{"formula": "organosilicate glass (SiCOH) with CH2 as a quarter of its bridges (modelled as Si32C16O48H32)", "case": "one NO molecule, at one cell's lowest site, centred 3.08 Å from the nearest atom of the undisturbed glass, closest contact N to O 2.88 Å, at rest", "xc": "r2SCAN+rVV10", "remark": "the glass is a bond-switching model; the search can miss sites where the gas takes an electron or reacts", "maximum guest harmonic frequency in the frozen-host approximation [1/cm]": 1970, "2nd highest harmonic frequency of the guest (host atoms fixed) [1/cm]": 110, "ω_harm of the guest (3rd highest mode, fixed host) [1/cm]": 60, "guest harm. vib. freq. (4th highest, glass fixed) [1/cm]": 50, "guest harm. vib. freq. (5th highest, glass fixed) [1/cm]": 30}